Crystal	Case	Functional	Remark	Result
baddeleyite-type HfO₂	complex of Hf-site Sc and Hf-site Ti, charge 0, spin 1/2, about C1 symmetry, nucleus: Ti with 7 O at 1.82 to 2.36 Å, part of the defect, 4.23 Å from the atom with the most spin	r²SCAN on HSE06 geometries	transition-metal guests' couplings missed their lab check; a lower, rearranged state exists; in a test radical the isotropic part was over 25% off the all-electron value	isotropic hyperfine parameter a for ⁴⁷Ti 0.15 MHz; axial component of the ⁴⁷Ti hyperfine tensor, (A∥ − a_iso)/2 -0.03 MHz
rutile TiO₂	complex of O-site F and O-site F, charge +1, spin 1/2, about C1 symmetry, nucleus: Ti with 6 O at 2.01 to 2.04 Å, with the most spin	PBEsol on HSE06 geometries	hardly checked against measurements for such a metal; this charge is never the stable one; much of the isotropic part may be the PAW potential's error; the orbital term is left out, and may be large	isotropic hyperfine parameter a for ⁴⁷Ti 12.0 MHz
antiferrodistortive SrTiO₃	complex of Sr-site Na and Ti-site Sc, charge -1, spin 1/2, about C1 symmetry, nucleus: Ti with 6 O at 1.86 to 2.07 Å, 2.05 Å from the atom with the most spin	r²SCAN on HSE06 geometries	this charge is never the stable one; some of the distortion may be the host's own; in a test radical the isotropic part was over 25% off the all-electron value	isotropic hyperfine parameter a for ⁴⁷Ti 4.67 MHz; axial component of the ⁴⁷Ti hyperfine tensor, (A∥ − a_iso)/2 -0.18 MHz